Simulation summary

| Formula | Symmetry | Theory | Result |
|---|---|---|---|
| SbSeI | C2/m | r²SCAN+D4 | magnetic moment 0.00 μB per atom |
| KSbBr4 | P2/c | r²SCAN+rVV10 | calculated Kane energy of the transition across the least direct gap 1.18 eV |